First-principles data

At the rev-vdW-DF2 level, the reaction MoH2Cp2* → MoHCp2* + H* on Mo(321) (remark: this method puts whole depositions too far uphill) shows a ΔE_rxn (species adsorbed separately) of -1.11 eV.
According to RPBE//rev-vdW-DF2, the loss of one H atom from adsorbed CH₂C(CH)OH to the Ru(0001) surface, leaving CH₂C(CH)O* and H* (remark: not checked against measurements) has a ΔE_rxn (species adsorbed separately) of -0.15 eV.
At the HSE06-D3(BJ)//r²SCAN+rVV10 level, the reaction O-H* + Si(nPr)(OMe)3 → O-Si(nPr)(OMe)2* + MeOH (Si(nPr)(OMe)3 = trimethoxy(propyl)silane) on amorphous SiO₂ with 4.1 OH/nm² (slab cell with a surface area of 1.45 nm²) (remark: not checked against measurements; one patch of a glass that a learned potential made; the slab has a lower form) shows a ΔE, separated reactants → adsorbed products of -1.33 eV, an E(separated products) − E(separated reactants) of -1.00 eV and a ΔE_des (gaseous product) of 0.33 eV.
According to rev-vdW-DF2, the loss of one Cl atom from adsorbed IrCl(CO)₃ to the Ir(111) surface, leaving Ir(CO)₃* and Cl* (remark: this method puts whole depositions too far uphill) has a ΔE_rxn (species adsorbed separately) of -0.18 eV.
According to r²SCAN+rVV10, the etch step (*Si)GeCl3 → *SiCl + GeCl2(g) (GeCl2 leaving) on hydrogen-terminated silicon (111) with one Si-H bond per top-layer atom (1.15 nm² slab model) (remark: not checked against measurements) has a reaction energy (to the adsorbed products, before desorption) of 0.45 eV.
At the rev-vdW-DF2 level, the surface reaction CCHCHC(ads) + O(ads) → CCHCC(ads) + OH(ads) on Rh(211) (remark: not checked against measurements) shows a ΔE_rxn (species adsorbed separately) of 0.46 eV.
According to rev-vdW-DF2 on r²SCAN+rVV10 geometries, the reaction Ge-S + HF → Ge-F + H-S of one molecule with one Ge-S bond in GeS₂ with an amorphous structure (single typical site: bond length 2.27 Å, Ge under attack with 4 S neighbors, departing S with 2 Ge neighbors and a bond angle of 82°) (remark: the same calculation in r2SCAN+rVV10 missed its lab check on reaction energies; a learned potential made the glass) has a product-state energy with the free molecule plus empty glass as the zero of energy (negative = more stable) of -0.16 eV.
At the r²SCAN+rVV10//rev-vdW-DF2 level, Cl elimination from adsorbed cyclo[CH(SiCl)CHCHCHCH] to adsorbed cyclo[CH(Si)CHCHCHCH] plus adsorbed Cl on the Si-terminated NbSi₂(10-12) surface (remark: not checked against measurements) shows a ΔE_rxn (species adsorbed separately) of -0.72 eV.
According to r²SCAN+rVV10, the reaction [C4H9S]* + Ru(chd)(CO)3 → [C4H9S]Ru(chd)(CO)2* + CO (Ru(chd)(CO)3 = tricarbonyl(1,3-cyclohexadiene)ruthenium) at a full inhibitor layer of butanethiol (bound by BuSH → C4H9S* + ½ H2; 5.6 per nm²), less one molecule per cell, on pristine TiN(100) (slab cell with a surface area of 1.78 nm²) (remark: not checked against measurements; other bonds change too; the reference layer relaxed to a lower form) has a ΔE, separated reactants → adsorbed products of 1.10 eV and an E(separated products) − E(separated reactants) of 1.11 eV.
According to r²SCAN on r²SCAN+rVV10 geometries, the reaction Si-O + HF → Si-F + H-O of one molecule with one Si-O bond in FSG (SiOF) with 7 at.% F (modeled as Si₃₆F₈O₆₈) (single typical site: bond length 1.62 Å, Si under attack with 4 O neighbors, departing O with 2 Si neighbors and a bond angle of 142°) (remark: the same calculation in r2SCAN+rVV10 missed its lab check on reaction energies; the glass is a bond-switching model) has a product-state energy with the free molecule plus empty glass as the zero of energy (negative = more stable) of 0.18 eV.